When the transition state for conversion of SiH2Cl2 and H2O2 into SiHCl2OOH and H2 by homogeneous vapor-phase protonolysis (on the singlet potential energy surface) is calculated with ωB97X-D3(BJ), the imaginary frequency ν‡ (absolute value) is 1372 cm⁻¹, the Si–H distance for the extra bond between the two reactants is 1.93 angstrom, the MBO(Si–H) for the additional bond between reactants 1 and 2 is 0.15 and the Hirshfeld charge of the first reactant fragment is -0.08 e.

When the transition state of the gas-phase protolysis RhCl(CO)2 + N2H4 → Rh(NH2NH)(CO)2 + HCl (singlet path, step 1 of 2) is calculated with ωB97X-D3(BJ), the imaginary frequency ν‡ (absolute value) is 63 cm⁻¹, the Cl–H distance for the extra bond between the two reactants is 2.11 angstrom, the MBO(Cl–H) for the additional bond between reactants 1 and 2 is 0.19 and the Hirshfeld charge of the first reactant fragment is -0.32 e.

We ran ωB97X-D3(BJ) on the saddle point for HfCl4 + Si(NH2)4 → Hf(NHSi(NH2)3)Cl3 + HCl on the gas-phase potential energy surface (singlet path; second reactant: a molecular model of an amino group; surface modeled: silicon nitride) (remark: another of the model's groups binds in the highest saddle, which may lie too low) and found that its imaginary frequency ν‡ (absolute value) is 58 cm⁻¹, its Hf–N distance for the extra bond between the two reactants is 2.35 angstrom, its MBO(Hf–N) for the additional bond between reactants 1 and 2 is 0.46 and its Hirshfeld charge of the first reactant fragment is -0.19 e.

When the transition state of the gas-phase ligand exchange SiHCl3 + Al(N(CH3)2)3 → SiCl3N(CH3)2 + AlH(N(CH3)2)2 (on the singlet potential energy surface) is calculated with ωB97X-D3(BJ), the imaginary frequency ν‡ (absolute value) is 129 cm⁻¹, the Si–Al distance for the extra bond between the two reactants is 3.01 angstrom, the MBO(Si–Al) for the additional bond between reactants 1 and 2 is 0.12 and the Hirshfeld charge of the first reactant fragment is 0.00 e.

We ran ωB97X-D3(BJ) on the gas-phase silylation TS for SiCl(CH3)3 + SiH4 → CH3SiCl(CH3)SiH3 + CH4 (on the singlet potential energy surface) and found that its imaginary frequency ν‡ (absolute value) is 1348 cm⁻¹, its Si–H distance for the extra bond between the two reactants is 1.58 angstrom, its MBO(Si–H) for the additional bond between reactants 1 and 2 is 0.36 and its Hirshfeld charge of the first reactant fragment is -0.05 e.

When the transition state of the gas-phase ligand exchange Rh(CH2CHCH2)3 + SiH2I2 → Rh(CH2CHCH2)2I + SiH2ICH2CHCH2 (singlet path) is calculated with ωB97X-D3(BJ), the imaginary frequency ν‡ (absolute value) is 45 cm⁻¹ and the Hirshfeld charge of the first reactant fragment is 0.56 e.

When the saddle point for gas-phase formation of Ti(SiCl2F)F3 from TiF4 and SiCl2 by insertion (on the singlet potential energy surface) is calculated with ωB97X-D3(BJ), the imaginary frequency ν‡ (absolute value) is 257 cm⁻¹ and the Hirshfeld charge of the first reactant fragment is -0.10 e.

When the gas-phase ligand-exchange TS for Hf(CH3O)4 + Si2H6 → HfH(CH3O)3 + CH3OSiH2SiH3 (on the singlet potential energy surface) is calculated with ωB97X-D3(BJ), the imaginary frequency ν‡ (absolute value) is 126 cm⁻¹, the Hf–Si distance for the extra bond between the two reactants is 3.09 angstrom, the MBO(Hf–Si) for the additional bond between reactants 1 and 2 is 0.14 and the Hirshfeld charge of the first reactant fragment is 0.16 e.

When the transition state of the gas-phase ligand exchange TaI5 + SiH3N(CH3)2 → Ta(N(CH3)2)I4 + SiH3I (on the singlet potential energy surface) is calculated with ωB97X-D3(BJ), the imaginary frequency ν‡ (absolute value) is 119 cm⁻¹ and the Hirshfeld charge of the first reactant fragment is 0.09 e.

We ran ωB97X-D3(BJ) on the transition state of the gas-phase reaction CH3CH2OH + Si(OH)3(Si(OH)3) → SiH(OH)3 + Si(OH)3(OCH2CH3) (singlet path; second reactant: a molecular model of an oxygen vacancy, which is an Si-Si bond; surface modeled: silica) and found that its imaginary frequency ν‡ (absolute value) is 222 cm⁻¹ and its Hirshfeld charge of the first reactant fragment is 0.27 e.

We ran ωB97X-D3(BJ) on the transition state of the gas-phase reaction MoO2Br2 + Si(OH)(OSiH3)3 → MoO(OSi(OSiH3)3)(OH)Br2 (singlet path; second reactant: a molecular model of a lone silanol; surface modeled: silica) and found that its imaginary frequency ν‡ (absolute value) is 1393 cm⁻¹ and its Hirshfeld charge of the first reactant fragment is 0.12 e.

When the transition state of the gas-phase reaction CoCp2 + Si(OH)4 → Co(OSi(OH)3)Cp + CpH (quartet path; second reactant: a molecular model of a silanol, in a model with no Si-H; surface modeled: silica) is calculated with ωB97X-D3(BJ), the imaginary frequency ν‡ (absolute value) is 1193 cm⁻¹, the Hirshfeld charge of the first reactant fragment is 0.12 e and the sum of atomic spin populations over the first reactant is 2.93.